DFT results

RuIrO4 (space group I41md), (110) surface, ending in 2 O over RuIr; DFT-r2SCAN; tensile surface stress averaged over directions: 1.7 N/m
BaTeSe₃(100) slab (space group #62), terminated by Te over 3 Se; r2SCAN+rVV10; tensile surface stress averaged over directions: 0.2 N/m